r²SCAN+rVV10 predicts that an m-HfO$_2$ (-111) slab in vacuum (P21/c, 5 cation layers) (after adsorption of 4 H$_2$O per 44 Å² on each of the two surfaces) (remark: not checked against measurements; some molecules are loosely bound and turn easily; sensitive to the arrangement of H) has a (d_1,2 − d$_{bulk}$)/d$_{bulk}$ for cation planes numbered from the face with higher E$_{vac}$ of -0.2 %, a (d_2,3 − d$_{bulk}$)/d$_{bulk}$ for cation planes numbered from the face with higher E$_{vac}$ of 0.1 %, a (d_3,4 − d$_{bulk}$)/d$_{bulk}$ for cation planes numbered from the face with higher E$_{vac}$ of 0.2 % and a (d_4,5 − d$_{bulk}$)/d$_{bulk}$ for cation planes numbered from the face with higher E$_{vac}$ of -0.1 %.
r²SCAN+rVV10 predicts that an m-ZrO$_2$ (100) slab in vacuum (P21/c, 6 cation layers) (after adsorption of 2 HCl per 28 Å² on each of the two surfaces) (remark: not checked against measurements) has a Δd_1,2/d$_{bulk}$ (cation layers counted from the surface, average of both surfaces) of -0.6 %, a Δd_2,3/d$_{bulk}$ (cation layers counted from the surface, average of both surfaces) of -0.1 % and a Δd_3,4/d$_{bulk}$ (cation layers counted from the surface, average of both surfaces) of 0.0 %.
r²SCAN+rVV10 gives a free-standing (112) slab of tetragonal (P42/nmc) Hf$_{0.5}$Zr$_{0.5}$O$_2$ with 8 cation layers (indexed with a = 3.6 Å, b = 3.6 Å, c = 5.2 Å, alternating Hf/Zr layers, coverage of 5 H$_2$O per 37 Å² surface cell on each side) (remark: not checked against measurements; the film left that phase as it relaxed, and what it became depends on the search) a Δd_1,2/d$_{bulk}$ (cation layers counted from the surface, average of both surfaces) of -10.5 %, a Δd_2,3/d$_{bulk}$ (cation layers counted from the surface, average of both surfaces) of 12.4 %, a Δd_3,4/d$_{bulk}$ (cation layers counted from the surface, average of both surfaces) of -11.2 % and a Δd_4,5/d$_{bulk}$ (cation layers counted from the surface, average of both surfaces) of 12.8 %.